Simulation summary

Formula, Space group, Case, Functional, Remark, Result
LiAgBa2Te2F2, "P-4m2, tetragonal", [001]–[100] shear strain: +6.75%, DD-RSH-CAM, -, calculated minimum direct band gap 3.381 eV; optical transition energy (median) 6.315 eV
Ta3WAl12, Immm, +1% biaxial strain in the (001) plane, EAM (force field), -, atomic volume 17 Å^3/atom
Ge3Si4, "R-3m, rhombohedral", -, OFR2, doubtful: it includes the strain energy of another functional's geometry, ΔEf 0.4 eV/atom
Fe5USi3, "P4/mmm, tetragonal", -, WC, doubtful, total magnetic moment per atom 0.3 μ_B/atom